Computed values

wolframite-type scandium orthotantalate, (110) surface plane, 11.0 Å film
functional: TASK
ionization potential (IP): 6.63 eV

CsH2I (space group Pmmn, No. 59), S atom occupying an I lattice site (S_I), 1 in 8
functional: WC
total magnetic moment per cell: 1 μB
maximum local spin moment: 0.852 μB